Computed values

| Crystal | System | Functional | Remark | ¹⁷O quadrupole coupling C_Q (eQV_zz/h) [MHz] | Quadrupole asymmetry parameter η |
|---|---|---|---|---|---|
| amorphous InGaZnO4 | O atom (bonded to 2 Ga and 1 Zn at 1.83 to 1.94 Å), defect-free, quenched sample 5 | r²SCAN | such values missed their lab check; a learned potential made the glass | 5.11 | 0.68 |